{"formula": "triclinic K4MnRu4(CO3)8·8H2O", "sg": "P-1", "xc": "r2SCAN+U+rVV10", "C24 [GPa]": -5.1, "C25 [GPa]": -0.2, "C26 [GPa]": 5.6, "C34 [GPa]": -3.1, "C35 [GPa]": -1.6, "C36 [GPa]": 2.9}